At the DD-PBE0 on HSE06 geometries level, the Cd_In–Cd_In complex in zinc-blende InP in F-43m, cubic (charge -1, spin 1/2, about C2v symmetry, nucleus: Cd with 4 P at 2.54 to 2.60 Å, part of the defect, 2.6 Å from the atom with the most spin, mean of 2 alike) (remark: probably depends on the cell's size; the isotropic part lacks core polarization) shows an isotropic hyperfine parameter a(¹¹¹Cd) of 101 MHz and a ¹¹¹Cd dipolar hyperfine constant A_dip (A∥ = A_iso + 2A_dip) of -16.9 MHz.